Computed values

Ca-doped polar orthorhombic HfO2 (Pca2₁) with Ca on 3.12% of cation sites and charge-compensating vacancies on 1.56% of O sites, clamped to the polar phase's (111) plane at +1% biaxial strain, in its own lowest orientation, one quasi-random Hf31CaO63 cell
functional: HSE06 on r2SCAN+rVV10 geometries
remark: not checked against measurements
calculated VBM–CBM gap (counting any defect levels): 5.20 eV

w-AlN:Gd with Gd at 8.33% of cation sites, (0001) film at -1% biaxial strain, one quasi-random Al44Gd4N48 cell
functional: HSE06 on r2SCAN+rVV10 geometries
remark: this method missed its lab check; 4f levels left out
calculated VBM–CBM gap (counting any defect levels): 4.90 eV

TiO2 anatase, (001) film strained 50% of the way to the lattice of LaNiO3, space group I41/amd
functional: r2SCAN+rVV10
remark: not checked against measurements
calculated VBM–CBM gap: 2.50 eV

GaN, layered hexagonal, buckling suppressed by constraint, cation-site dopants Mg (25%) and Zr (25%), stress-free, one quasi-random Ga24Mg12Zr12N48 cell
functional: HSE06 on r2SCAN+rVV10 geometries
remark: this method missed its lab check
calculated VBM–CBM gap (counting any defect levels): 2.31 eV

KTaO3 crystallized in a perovskite lattice, (001) film at -3% biaxial strain, space group P4mm
functional: r2SCAN+rVV10
remark: not checked against measurements; functionals give different space groups
calculated VBM–CBM gap: 2.85 eV

rock salt Al0.67Sc0.33N with Mg on 2.08% of the cation sites and Ti on 2.08% of the cation sites, stress-free, one quasi-random Al30Sc16TiMgN48 cell
functional: r2SCAN meta-GGA
remark: the same calculation in HSE06 missed its lab check
calculated VBM–CBM gap (counting any defect levels): 1.42 eV

AlN, layered hexagonal, buckling suppressed by constraint, cation-site dopants Be (16.7%) and Hf (16.7%), stress-free, one quasi-random Al32Be8Hf8N48 cell
functional: r2SCAN+rVV10
remark: the same calculation in HSE06 missed its lab check
calculated VBM–CBM gap (counting any defect levels): 1.14 eV

TiO2 in the rutile structure with Ba on 1 of the Ti sites and H on 2 of the interstitial sites in 16 formula units, lowest arrangement found, stress-free, space group P1
functional: r2SCAN+rVV10
remark: not checked against measurements; the rutile cell is partly reconstructed; the rutile cell can't hold a distortion that may lower it
calculated VBM–CBM gap: 2.51 eV

polar Pca2₁ orthorhombic HfO2, (011) film at 0% biaxial strain
functional: HSE06 on r2SCAN+rVV10 geometries
remark: not checked against measurements
calculated VBM–CBM gap: 6.14 eV

tetragonal (P42/nmc) ZrO2 with La on 12.5% of the cation sites, Ce on 6.25% of the cation sites and compensating vacancies on 3.12% of the O sites, stress-free, one quasi-random Zr26La4Ce2O62 cell
functional: HSE06 on r2SCAN+rVV10 geometries
remark: not checked against measurements; the tetragonal cell is distorted, and is tetragonal only on average
calculated VBM–CBM gap (counting any defect levels): 3.69 eV

180° wall between polar domains on the (31-40) plane of wurtzite ZnO, an IDB* with a kink every 3½ cells, whose step moves those kinks, at -3% biaxial strain across the polar axis
functional: r2SCAN+rVV10
remark: not checked against measurements; small changes of the gap are unreliable
calculated VBM–CBM gap (of a single domain, on the supercell's k-mesh): 1.17 eV
calculated VBM–CBM gap (with the walls, on the supercell's k-mesh): 1.16 eV
upward shift of the valence band top from its single-domain position: 0.05 eV
ΔE_CBM (vs. single domain): 0.05 eV

wz-GaN:Ca,Hf with 12.5% Ca and 12.5% Hf as percentages of all cation sites, stress-free, one quasi-random Ga36Ca6Hf6N48 cell
functional: HSE06 hybrid DFT
remark: this method missed its lab check
calculated VBM–CBM gap (counting any defect levels): 2.37 eV

GaN with 25% cation-site Yb doping in the layered-hexagonal (h-BN-type) phase, layers held planar, stress-free, one quasi-random Ga36Yb12N48 cell
functional: r2SCAN meta-GGA
remark: the same calculation in HSE06 missed its lab check; 4f levels left out
calculated VBM–CBM gap (counting any defect levels): 1.53 eV

Si-doped zinc-blende AlN (6.25% of cation sites) with 2.08% compensating cation vacancies, stress-free, one quasi-random Al44Si3N48 cell
functional: HSE06 on r2SCAN+rVV10 geometries
remark: this method missed its lab check
calculated VBM–CBM gap (counting any defect levels): 2.90 eV

bilayer of GaSe-type In2SSe (S-In-In-Se from the bottom) on InSe in AbbA BccB stacking, sites lettered from the bottom, anions in capitals, strained to a common lattice
functional: rev-vdW-DF2 with spin-orbit coupling
remark: not checked against measurements
calculated VBM–CBM gap: 0.95 eV

Ga0.75Sc0.25N with 2.08% cation-site Y doping in the layered-hexagonal (h-BN-type) phase, layers held planar, stress-free, one quasi-random Ga35Sc12YN48 cell
functional: DFT (PBEsol)
remark: the same calculation in HSE06 missed its lab check
calculated VBM–CBM gap (counting any defect levels): 1.51 eV

w-Al0.67Sc0.33N:B with B at 8.33% of cation sites, (0001) film at 0% biaxial strain, one quasi-random Al28Sc16B4N48 cell, lowest unconstrained path found for polarization reversal in 48 formula units
functional: HSE06 on r2SCAN+rVV10 geometries
calculated VBM–CBM gap (at the transition state): 3.70 eV

P21/c Hf0.5Zr0.5O2 with 6.25% of the cations replaced by La, charge-balanced by O vacancies at 1.56% site concentration, clamped to the polar phase's (001) plane at -1% biaxial strain, in its own lowest orientation, one quasi-random Hf15Zr15La2O63 cell
functional: DFT-LDA
remark: not checked against measurements
calculated VBM–CBM gap (counting any defect levels): 3.50 eV

rock-salt MgO, (111) film clamped to the lattice of VN, space group R-3m
functional: HSE06 on r2SCAN+rVV10 geometries
remark: not checked against measurements
calculated VBM–CBM gap: 6.97 eV

Pca2₁ HfO2 with 6.25% Sn on the cation sites, (111) film at -2% biaxial strain, one quasi-random Hf30Sn2O64 cell
functional: HSE06 on r2SCAN+rVV10 geometries
remark: not checked against measurements
calculated VBM–CBM gap (counting any defect levels): 5.72 eV

TiO2:Bi,Ta (rutile, 1 Bi_Ti + 1 Ta_Ti in 8 f.u.), lowest arrangement found, stress-free, space group Cm
functional: HSE06 on r2SCAN+rVV10 geometries
remark: not checked against measurements
calculated VBM–CBM gap: 2.60 eV

antipolar o-phase of Hf0.5Zr0.5O2 with space group P 2_1/b 2_1/c 2_1/a (Pbca), clamped to the polar phase's (111) plane at +2% biaxial strain, in its own lowest orientation, one quasi-random Hf16Zr16O64 cell
functional: HSE06 on r2SCAN+rVV10 geometries
remark: not checked against measurements
calculated VBM–CBM gap: 5.50 eV

zinc blende GaN with Ca on 16.7% of the cation sites and Si on 16.7% of the cation sites, stress-free, one quasi-random Ga32Ca8Si8N48 cell
functional: DFT (PBEsol)
remark: the same calculation in HSE06 missed its lab check
calculated VBM–CBM gap (counting any defect levels): 1.39 eV

Zr-doped layered hexagonal Al0.75Sc0.25N with charge-compensating cation vacancies (Zr on 12.5%, vacancies on 4.17% of cation sites), layers held flat, stress-free, one quasi-random Al28Sc12Zr6N48 cell
functional: HSE06 on r2SCAN+rVV10 geometries
remark: this method missed its lab check
calculated VBM–CBM gap (counting any defect levels): 2.74 eV

rutile-phase TiO2 containing 1 Pb in place of Ti and 1 vacant O site per 8 formula units, lowest arrangement found, stress-free, space group Cm
functional: DFT-LDA
remark: not checked against measurements; the rutile cell is partly reconstructed
calculated VBM–CBM gap: 2.17 eV

t-HfO2:Pb (P42/nmc) with 3.12% Pb on the cation sublattice and 1.56% charge-compensating V_O on the O sublattice, stress-free, one quasi-random Hf31PbO63 cell
functional: HSE06 on r2SCAN+rVV10 geometries
remark: not checked against measurements; the tetragonal cell is distorted, and is tetragonal only on average
calculated VBM–CBM gap (counting any defect levels): 5.05 eV

a 5-layer stack of MoS2 in AbA CaC AbA BcB CaC stacking, sites lettered from the bottom, anions in capitals
functional: HSE06 on r2SCAN+rVV10 geometries
remark: not checked against measurements
calculated VBM–CBM gap: 1.46 eV

wz-AlN:Zn,Ge with 16.7% Zn and 16.7% Ge as percentages of all cation sites, stress-free, one quasi-random Al32Zn8Ge8N48 cell
functional: DFT (PBEsol)
remark: the same calculation in HSE06 missed its lab check
calculated VBM–CBM gap (counting any defect levels): 1.77 eV

layered hexagonal (held flat) GaN with Sc on 25% of the cation sites, with the dopants confined to every second basal plane, stress-free, Ga36Sc12N48 cell
functional: DFT-LDA
remark: the same calculation in HSE06 missed its lab check
calculated VBM–CBM gap (counting any defect levels): 1.22 eV

a (100) superlattice of rutile TiO2 and SiO2, 7 and 1 cation planes in turn, stress-free, space group P2/m
functional: r2SCAN+rVV10
remark: not checked against measurements
calculated VBM–CBM gap: 2.04 eV

polar orthorhombic (Pca21) ZrO2 with Ba on 3.12% of the cation sites and compensating vacancies on 1.56% of the O sites, (111) film at +2% biaxial strain, one quasi-random Zr31BaO63 cell
functional: HSE06 on r2SCAN+rVV10 geometries
remark: not checked against measurements
calculated VBM–CBM gap (counting any defect levels): 5.29 eV

anatase-phase TiO2 with 1 Ti replaced by W and 2 O replaced by N in a cell of 8 formula units, lowest arrangement found, stress-free, space group Cm
functional: DD-PBE0 on r2SCAN+rVV10 geometries
remark: not checked against measurements
calculated VBM–CBM gap: 2.71 eV